Simulation summary

Within r2SCAN+rVV10, tetragonal Sc2NbAlC [P4/mmm] is found to have a net magnetic moment μ of 0.00 μB per atom.
Within r2SCAN, cubic Cs2RbAlF6 [Fm-3m] is found to have a net magnetic moment μ of 0.00 μB per atom.
tetragonal LiCuMoO4 [I-4] was studied in r2SCAN+D4, where its net magnetic moment μ equals 0.00 μB per atom.
Within r2SCAN+rVV10, trigonal AgAuTe2 [P-3m1] is found to have a net magnetic moment μ of 0.00 μB per atom.